We ran DFT-r2SCAN on a Ga atom (bonded to 4 O; 3.93 Å from the defect) at an O vacancy holding two H (charge 0; as two H on metals; the missing O was bonded to 1 In, 1 Ga and 1 Zn; nearest metals Ga at 1.9 Å, Zn at 2.3 Å, In at 2.5 Å, Ga at 2.8 Å and Ga at 3.1 Å) in a-InGaZnO4 (remark: not checked against measurements; a learned potential made the glass; includes a lasting rearrangement of the glass; with the core hole its sign may differ) and found that its initial-state Ga 1s binding-energy shift (relative to its element's mean in the defect-free film) is -0.09 eV and its initial-state Ga 1s binding-energy shift (relative to the same atom without the defect) is 0.02 eV.